{"compound": "orthorhombic Cs₂LaF₅", "space_group": "Pnma, No. 62", "method": "PBE0", "ΔHf [eV atom⁻¹]": -3.6}
{"compound": "monoclinic YGa₃Ge", "space_group": "P2₁/m, No. 11", "system": "no spin", "method": "r2SCAN", "ΔHf [eV atom⁻¹]": -0.4}
{"compound": "orthorhombic MnGaSi", "space_group": "Pmma, No. 51", "method": "r2SCAN", "ΔHf [eV atom⁻¹]": -0.2}
{"compound": "orthorhombic Lu₂TeO₆", "space_group": "Aea2, No. 41", "system": "no spin", "method": "r2SCAN", "ΔHf [eV atom⁻¹]": -2.7}
{"compound": "Fe3SnSi", "space_group": "P4/nmm", "method": "r2SCAN", "ΔHf [eV atom⁻¹]": -0.1}
{"compound": "trigonal Bi₂IrSe₅", "space_group": "P3̄m1, No. 164", "method": "r2SCAN+rVV10", "ΔHf [eV atom⁻¹]": -0.2}
{"compound": "tetragonal InTa₂N₂", "space_group": "I4/mmm, No. 139", "method": "r2SCAN", "ΔHf [eV atom⁻¹]": -0.7}
{"compound": "VAg2As2", "space_group": "C2/m", "method": "r2SCAN+rVV10", "ΔHf [eV atom⁻¹]": -0.1}
{"compound": "orthorhombic AgBiS", "space_group": "Pnma, No. 62", "method": "r2SCAN+rVV10", "ΔHf [eV atom⁻¹]": -0.1}
{"compound": "trigonal MgBeS₂", "space_group": "P3m1, No. 156", "method": "r2SCANh", "ΔHf [eV atom⁻¹]": -1.3}
{"compound": "tetragonal MgMoCo", "space_group": "P4mm, No. 99", "method": "r2SCAN", "ΔHf [eV atom⁻¹]": 0.1}
{"compound": "tetragonal Co₂ZrO₄", "space_group": "I4₁/a, No. 88", "method": "r2SCAN", "ΔHf [eV atom⁻¹]": -2.1}
{"compound": "tetragonal ordered CuIn₀.₅Ga₀.₅Se₂", "space_group": "I4̄, No. 82", "method": "r2SCAN", "ΔHf [eV atom⁻¹]": -0.6}
{"compound": "MoMn2Co3B3", "space_group": "Pmma", "method": "r2SCAN", "ΔHf [eV atom⁻¹]": -0.3}
{"compound": "diamond (C)", "method": "r2SCAN", "ΔHf [eV atom⁻¹]": 0.1, "measured": "formation enthalpy = 0.4532 kcal/mol (diamond, 298 K, relative to graphite)"}
{"compound": "Sc2Te3", "space_group": "P-31m", "method": "r2SCAN+rVV10", "ΔHf [eV atom⁻¹]": -1.4}
{"compound": "triclinic TlYbZnCl₇", "space_group": "P1̄, No. 2", "method": "r2SCAN", "ΔHf [eV atom⁻¹]": -1.6}
{"compound": "ZnMoO4", "space_group": "P63mc", "method": "r2SCAN", "ΔHf [eV atom⁻¹]": -1.9, "measured": "ZnMoO4 (P-1): formation enthalpy = -1139.7 kJ/mol"}
{"compound": "orthorhombic Sc₂SnO₅", "space_group": "Pnma, No. 62", "system": "no spin", "method": "r2SCAN+U", "ΔHf [eV atom⁻¹]": -3.0}
{"compound": "AuV3O6", "space_group": "Pmn21", "method": "r2SCAN+U", "ΔHf [eV atom⁻¹]": -2.2}
{"compound": "triclinic CuAgBi", "space_group": "P1, No. 1", "method": "r2SCAN+rVV10", "ΔHf [eV atom⁻¹]": 0.1}
{"compound": "hexagonal TaWMn₃Ge", "space_group": "P6₃mc, No. 186", "method": "r2SCAN", "ΔHf [eV atom⁻¹]": -0.1}
{"compound": "BaSn2O5", "space_group": "R-3m", "method": "r2SCAN", "ΔHf [eV atom⁻¹]": -2.2}
{"compound": "monoclinic InHfPSe₆", "space_group": "C2/m, No. 12", "method": "r2SCAN+rVV10", "ΔHf [eV atom⁻¹]": -0.7}
{"compound": "monoclinic ZnAlGeN₃", "space_group": "P2₁, No. 4", "method": "r2SCAN", "ΔHf [eV atom⁻¹]": -0.8}
{"compound": "Zn7Be7Se10S4", "space_group": "Cc", "method": "r2SCAN", "ΔHf [eV atom⁻¹]": -0.9}
{"compound": "MoCoSi", "space_group": "Imma", "method": "r2SCAN", "ΔHf [eV atom⁻¹]": -0.4}
{"compound": "tetragonal Ta₂B", "space_group": "I4/mcm, No. 140", "system": "no spin", "method": "r2SCAN", "ΔHf [eV atom⁻¹]": -0.6}
{"compound": "monoclinic BaMnTaO₅", "space_group": "C2/m, No. 12", "method": "r2SCAN+U", "ΔHf [eV atom⁻¹]": -2.9}
{"compound": "orthorhombic CrNiC", "space_group": "Pmc2₁, No. 26", "method": "r2SCAN", "ΔHf [eV atom⁻¹]": 0.2}
{"compound": "triclinic Y₂CoTi₂N₅", "space_group": "P1̄, No. 2", "method": "r2SCAN", "ΔHf [eV atom⁻¹]": -1.5}
{"compound": "tetragonal MgNbFe₂P₂", "space_group": "P4/nmm, No. 129", "method": "r2SCAN", "ΔHf [eV atom⁻¹]": -0.6}